B2 PtAl (Pm-3m, no. 221), (001) plane strained biaxially by -1.5% by MEAM (force field) → lowest optical phonon at the zone centre (negative if imaginary) 354.7 cm⁻¹